At the r²SCAN+D3(BJ)-ATM level, Lu1 Mg1 N1 O1 [Pmma] shows an energy of formation of -2.38 eV/atom.
According to B3LYP+SOC, MgHgTe2 [P-4m2] has a volume of 36.0 Å³/atom.
At the r²SCAN level, Ba1 Hf3 Se8 Sr1 [Cm] (same cell size and shape as BaSrHf3S8) shows a lowest optical phonon at the zone centre (negative if imaginary) of 47.00 cm⁻¹.
At the GFN1-xTB (tight binding) level, O1 Ti6 [P-31m] shows a lowest optical phonon at the zone centre (negative if imaginary) of 158.7 cm⁻¹.